Computed values

* non-crystalline Ga<sub>2</sub>O<sub>3</sub>, Ga atom (bonded to 4 O and 1 H; to 4 O without the defect; 1.70 Å from the defect) at an O vacancy holding one H (charge +1; as H on metal; the missing O was bonded to 3 Ga; nearest metals Ga at 1.7 Å, Ga at 2.1 Å, Ga at 2.3 Å, Ga at 3.3 Å and Ga at 3.3 Å): LAK on r²SCAN geometries (remark: such values missed their lab check; a learned potential made the glass) quadrupole coupling C_Q of ⁷¹Ga 15.4 MHz
* amorphous In-Ga-Zn oxide (In:Ga:Zn = 1:2:1), Zn atom (bonded to 4 O; 3.30 Å from the defect) at interstitial H (charge +1; as a hydroxyl; nearest metals Ga at 2.3 Å, Ga at 2.6 Å, In at 2.7 Å, Ga at 2.8 Å and In at 3.0 Å): r2SCAN (remark: not checked against measurements; a learned potential made the glass; without the cell's charged background, about 0.2 eV higher per unit of positive charge; with the core hole its sign may differ) initial-state Zn 1s binding-energy shift (relative to its element's mean in the defect-free film) -0.14 eV, initial-state Zn 1s binding-energy shift (relative to the same atom without the defect) 0.06 eV
* hydroxylated rutile SnO<sub>2</sub>(110) at terminal and bridging OH coverages of 4.7 and 4.7 per nm², reaction O-H* + TiCl4 → O-TiCl3* + HCl (first ligand exchange), surface supercell of 1.29 nm²: RPBE//r²SCAN+rVV10 (remark: r2SCAN+rVV10 missed its lab check on barriers; sensitive to the slab's thickness; the saddle may be that of another motion) activation barrier (from an intermediate) 0.60 eV, transition-state energy (relative to the separated reactants) 0.80 eV, reverse barrier (from an intermediate) 0.53 eV
* Ge vacancy defect near the (001) Ge/GeO<sub>2</sub> interface, d = 0.1 Å from interface 2 into a-GeO<sub>2</sub>, first shell 1 Ge / 3 O: TASK (remark: one site in one model; one charge is only metastable; includes a wider rearrangement of the stack; not converged with the cell's size; the same calculation in HSE06 missed its lab check) transition level above valence band of Ge (+2/0) -1.12 eV
* SiO<sub>2</sub>/Si(001) interface (model 3), Si dangling bond (backed by three Si, a model of the Pb1 centre) near the interface, 1.0 Å into the Si from interface 1, total charge 0, reaction: Si-H → H in one of that atom's back bonds: r2SCAN (remark: one path at one site in one model; only H's modes are counted, with one too many at the saddle; the same calculation in HSE06 missed its lab check) zero-point correction to the forward barrier (with hydrogen) -0.018 eV, zero-point correction to the forward barrier (with deuterium) -0.013 eV, zero-point correction to the reverse barrier (with hydrogen) -0.009 eV, zero-point correction to the reverse barrier (with deuterium) -0.006 eV, zero-point correction to the reaction energy (with hydrogen) -0.009 eV, zero-point correction to the reaction energy (with deuterium) -0.006 eV
* fluorinated monoclinic HfO2(001), with 7.6 bridging F per nm², N atom (bonded to 2 C and Hf, and to Hf of the surface; one of 2 alike) of intact adsorbed Hf(NMe2)4, coverage 0.95 per nm²: HSE06 ΔSCF on r²SCAN+rVV10 geometries (remark: its lab check passed, but had no case like this; one of several forms of this termination; the surface is metastable, as it has a lower form) core-level N 1s binding energy (from the vacuum level of the adsorbate-free surface, calibrated to one measured line) 403.71 eV
* CH<sub>3</sub>OH(ads) → CH<sub>3</sub>O(ads) + H(ads) on Mo(321) at a CO precoverage of 9.0 nm⁻², A = 1.11 nm²: harmonic transition-state theory on optB88-vdW//rev-vdW-DF2 (remark: the same calculation in rev-vdW-DF2 missed its lab check on clean surfaces' barriers; the layer has a lower arrangement that the search missed; the layer rearranges into a higher form than its reference, and a lower one may exist; the search may have missed a lower arrangement of the layer) log10 of the forward rate constant in s⁻¹ (200 °C) 6.2, log10 of the forward rate constant in s⁻¹ (300 °C) 7.5, log10 of the forward rate constant in s⁻¹ (400 °C) 8.4
* reaction Ru(EtCp)(dmpd)* → Ru(CH3C(CH2)CHC(CH2)CH2)(EtCp)* + H* on Ru(10-15) precovered with 11.8 H per nm², 1.69 nm² cell, dmpd: 2,4-dimethylpentadienyl: harmonic transition-state theory on r²SCAN+rVV10//rev-vdW-DF2 (remark: the same calculation in rev-vdW-DF2 missed its lab check on clean surfaces' barriers; may be too fast, as any rise to the separated fragments isn't counted) log10 of the forward rate constant in s⁻¹ (200 °C) 7.7, log10 of the forward rate constant in s⁻¹ (300 °C) 8.7, log10 of the forward rate constant in s⁻¹ (400 °C) 9.3, log10 of the reaction probability per collision from the gas (300 °C, if the layer doesn't block it) 0.0
* AlN(10-10) with coadsorbed OH and H, one on each first-layer Al and N atom, respectively, surface O atom (bonded to Al, and to B of the adsorbate; 0.1 Å below the adsorbate-free surface's top heavy atom) beside intact adsorbed BCl3, 1.08 nm⁻² coverage: PBEsol ΔSCF on r²SCAN+rVV10 geometries (remark: its lab check passed, but had no case like this; the surface is metastable, as it has a lower form; a bond of the surface opens) core-level O 1s binding energy (from the vacuum level of the adsorbate-free surface, calibrated to one measured line) 535.52 eV
* zinc oxide (space group No. 186), (0001)-oriented surface, wurtzite, 20.9 Å slab relaxed in the 1×1 cell, cleaved between planes 1.98 Å apart, Zn-terminated on one face and O-terminated on the other: r2SCAN (remark: may depend on the slab's thickness) work function (on the side cut with Zn outermost) 3.27 eV, work function (on the side cut with O outermost) 7.14 eV
* single Mg atom adsorbed at the B step edge (triangular microfacet) of Al(111): transition-state theory on r²SCAN+rVV10 (remark: this method missed its lab check on barriers; the prefactor is assumed, and may be tenfold off; only a scale, as the barrier is under 3 kT) rate per path of descending the step by exchange (25 °C) 2.1e+11 s⁻¹, rate per path of descending the step by exchange (100 °C) 3.4e+11 s⁻¹, rate per path of descending the step by exchange (250 °C) 6.2e+11 s⁻¹, rate per path of descending the step by exchange (400 °C) 8.5e+11 s⁻¹
* a-In-Ga-O (cation ratio In:Ga = 1:2), O atom (bonded to 1 In and 3 Ga at 1.95 to 2.24 Å), pristine structure from quench run 6: r²SCAN with semicore states (remark: such values missed their lab check; a learned potential made the glass) quadrupole coupling C_Q of ¹⁷O -2.41 MHz
* gaseous Hf(OMe)4(thf), name: tetramethoxo(tetrahydrofuran)hafnium: ωB97X-D3(BJ) zero-point energy 7.790 eV
* β-Si<sub>3</sub>N<sub>4</sub>(0001) at surface densities of 6.0 F nm⁻² and 6.0 NH nm⁻², etch step (*N)SiF3 + HF(g) + H2O(g) → *NH + H2O(g) + SiF4(g) (HF breaking the last Si-N back bond, with H2O as the proton's relay; once the site has reacted with 2 HF), in-plane cell area of 1.50 nm²: r²SCAN+rVV10 change in the cell's outward dipole (after the step, with any gaseous product gone, from the surface before the step) 0.26 e Å
* Ir(111), with a quarter layer of O in fcc hollows (2×2), Cl atom (bonded to S; one of 2 alike) of intact adsorbed SOCl2, coverage 0.98 per nm²: r²SCAN+rVV10 (remark: at best metastable, as a reacted form is lower) bond length Cl-S 2.10 Å, height above the adsorbate-free surface's top heavy atom 2.0 Å
* hydrogen-passivated Si<sub>0.5</sub>Ge<sub>0.5</sub>(100)-2×1 surface with a single H bonded to every dimer atom, etch step (*Ge)(*Si)(*SiH)Ge(OH) + H2O(g) + H2O(g) → (*Ge)(*Si)Ge(OH)2 + *SiH2 + H2O(g) (H2O breaking the Ge-Si dimer bond, with a second H2O as the proton's relay), Ge site, starting neighbours O 1.81 Å, Si 2.40 Å, Si 2.48 Å, Ge 2.45 Å, the 2.48 Å bond breaks, 1.22 nm² surface cell: r²SCAN+rVV10 (remark: one random arrangement of the alloy; the saddle covers only part of the step; so low a frequency is only rough) lower bound on the transition state's imaginary frequency 94 cm-1
* a-Ga-Zn-O (cation ratio Ga:Zn = 1:2), O atom (of a hydroxyl; neighbours Ga at 1.83 Å (which has 4 O), Zn at 1.98 Å (4 O); H at 1.002 Å; 1.0 Å from the defect) at an O vacancy holding two H (charge +2; as one H on metal and a hydroxyl; the missing O was bonded to 2 Ga and 1 Zn; nearest metals Ga at 1.9 Å, Ga at 1.9 Å, Ga at 2.9 Å, Zn at 3.0 Å and Zn at 3.3 Å): HSE06 on r²SCAN geometries (remark: such values missed their lab check; a learned potential made the glass) quadrupole coupling C_Q of ¹⁷O 5.75 MHz, field-gradient asymmetry η 0.59
* a free-standing (10-10) film of 6 cation layers cut from wurtzite (P63mc) ZnO, 2×1 cell, bare, doped with 1 Mg for Zn per 34 Å² cell, dopants in the outermost cation layer: r²SCAN+rVV10 (remark: not checked against measurements) mean change on doping in the bond vectors of cation layer 1 (counted from the face near the dopants) 0.03 Å, mean change on doping in the bond vectors of cation layer 2 (counted from the face near the dopants) 0.01 Å, mean change on doping in the bond vectors of cation layer 3 (counted from the face near the dopants) 0.01 Å, mean change on doping in the bond vectors of cation layer 4 (counted from the face near the dopants) 0.00 Å, mean change on doping in the bond vectors of cation layer 5 (counted from the face near the dopants) 0.00 Å, mean change on doping in the bond vectors of cation layer 6 (counted from the face near the dopants) 0.00 Å
* amorphous multicomponent oxide with In, Ga and Zn cations in a mole ratio of 2:1:3, O atom (bonded to 3 In and 1 Ga; 2.89 Å from the defect) at interstitial H (charge -1; as H on metal; nearest metals Ga at 1.6 Å, In at 2.1 Å, In at 2.9 Å, Zn at 3.4 Å and Ga at 3.7 Å): r2SCAN (remark: such values missed their lab check; a learned potential made the glass; usually not the lowest form at this charge; includes a lasting rearrangement of the glass) quadrupole coupling C_Q of ¹⁷O 3.41 MHz, field-gradient asymmetry η 0.36
* aqueous cleavage of the Si-O bond of SiH2(SiH3)-OH (a cluster model of silicon) by water (helped by H3PO4), associative pathway, 3 additional explicit waters, etchant concentration 1 mol/L: LC-ωPBE-D3(BJ)/SMD//B3LYP-D4 (remark: this method missed its lab check) Gibbs energy barrier at 25 °C (largest rise from the reactants or any minimum reached first) 58.9 kJ/mol, log10 of the Eyring rate per bond in s⁻¹ (25 °C, 1 mol/L of etchant) 2.5
* N diffusion along the coincidence interface of Ir(111) with N-terminated WC-type TaN(0001), 16:13 supercell match, relative rotation 13.9°, with the strain (2.7% and 2.7%) applied to TaN: PBEsol (remark: the same calculation in r2SCAN missed its lab check; an idealized interface; some host atoms leave their sites in the lowest form) segregation energy from its most stable site in bulk Ir (negative if bound) -1.67 eV
* elementary step AlH3Br(ads) + ZrBr3(ads) → ZrHBr3(ads) + AlH2Br(ads) on Al-terminated D0_23 ZrAl3(110): harmonic transition-state theory on rev-vdW-DF2 (remark: this method missed its lab check on barriers) log10 of the forward rate constant in s⁻¹ (200 °C, per site at unit coverages) 11.8, log10 of the forward rate constant in s⁻¹ (300 °C, per site at unit coverages) 12.1, log10 of the forward rate constant in s⁻¹ (400 °C, per site at unit coverages) 12.3, log10 of the backward rate constant in s⁻¹ (300 °C, per site at unit coverages) 5.6
* cadmium telluride, As at the Cd position (As<sub>Cd</sub>), growth conditions chosen to minimise the dopant's formation energy, chemical potentials of 0 eV (As) and -1.02 eV (Cd) referenced to the elements: r²SCAN+rVV10 with HSE06 band edges + a polaron self-interaction correction (remark: not checked against measurements) formation energy with Fermi level at valence band top (charge 0) 1.51 eV
* Ni(dmap)2 adsorbed on Ni/Si-terminated NiSi(111) precovered with 7.8 Ni per nm², 1.54 nm² cell, dmap: 1-dimethylamino-2-propoxide: rev-vdW-DF2 net Bader charge on the adsorbate -0.53 e, work function change on adsorption -1.42 eV, highest harmonic wavenumber of the adsorbate 3045 cm-1
* (111) CaTiO<sub>3</sub>/CaZrO<sub>3</sub> perovskite SL, alternating slabs of 1 and 1 cation planes, no applied stress, P21/c, pseudocubic basis (a ≤ b ≤ c): LDA (remark: the same calculation in r2SCAN+rVV10 missed its lab check) soft-mode frequency along a 122 cm-1, soft-mode frequency along b 195 cm-1, soft-mode frequency along c 195 cm-1, soft-mode share of the ionic permittivity along a 0.29, soft-mode share of the ionic permittivity along b 0.35, soft-mode share of the ionic permittivity along c 0.35
* gallium phosphide (space group No. 216), Ni interstitial at the Ga-core 90° Shockley partial dislocation, Burgers vector 1/6⟨112⟩, line along ⟨110⟩, glide plane (111), core structure: glide set, with the double-period reconstruction, one defect per 15.4 Å of line: HSE06 on r²SCAN geometries (remark: the same calculation in r2SCAN missed its lab check in Si) binding energy to the dislocation (positive if they attract, charge 0) 0.53 eV
* Ti(NMe2)4 adsorbed on clean Cu(100), molecular adsorption, coverage 0.99 nm⁻²: vdW-DF2 (remark: the same calculation in r2SCAN+rVV10 missed its lab check) adsorption energy (negative if bound) -0.65 eV
* theta-alumina, Ga–vacancy complex (Ga<sub>Al</sub>–V<sub>O</sub>), charge -1, spin 1/2, on the Al site with 4 O at a mean 1.77 Å and the O site with 3 Al at a mean 1.79 Å, about C1 symmetry, nucleus: Ga with 3 O at 1.91 to 1.99 Å and 1 Al at 2.42 Å, part of the defect, 3.11 Å from the atom with the most spin: HSE06 (remark: the isotropic part lacks core polarization) principal ⁶⁹Ga hyperfine value (smallest in size) 1897 MHz, principal ⁶⁹Ga hyperfine value (middle in size) 1924 MHz, principal ⁶⁹Ga hyperfine value (largest in size) 2032 MHz
* gaseous CoCp(CO), name: carbonyl(cyclopentadienyl)cobalt: binary-encounter-Bethe (BEB) theory on Hartree-Fock orbitals with an ωB97M-V threshold (remark: not checked against measurements) electron-impact ionization rate coefficient (Maxwellian electrons, kT = 2 eV) 7.2e-16 m³/s, electron-impact ionization rate coefficient (Maxwellian electrons, kT = 3 eV) 4.3e-15 m³/s
* 4H-silicon carbide, Al–Be complex (Al<sub>Si</sub>–Be<sub>Si</sub>), 4H polytype, charge -1, spin 1, on the hexagonal site of Si and the hexagonal site of Si, about C1 symmetry: DD-PBE0 on HSE06 geometries (remark: the ground state is unsure) net spin on all the Al atoms 0.03 electrons, net spin on all the Be atoms 0.11 electrons, net spin on all the C atoms 1.77 electrons, net spin on all the Si atoms 0.08 electrons
* purple plague (space group No. 225), C at a vacancy of Au near Au on Al's site: r2SCAN (remark: not checked against measurements) formation energy relative to that of C on Al's site -1.89 eV
* aqueous reaction HOCl + H14Si9 (SMILES [SiH2]1[SiH]2[SiH2][SiH]3[SiH2][SiH]1[SiH2][SiH]3[SiH2]2) → HCl + H14OSi9 (SMILES O[Si]12[SiH2][SiH]3[SiH2][SiH]([SiH2][SiH]1[SiH2]3)[SiH2]2), undissociated species, c = 1 mol/L, pure H2O as implicit solvent only: r²SCAN-D4/SMD//B3LYP-D4 (remark: checked against only a few measurements) Gibbs energy of reaction at 25 °C -309.9 kJ/mol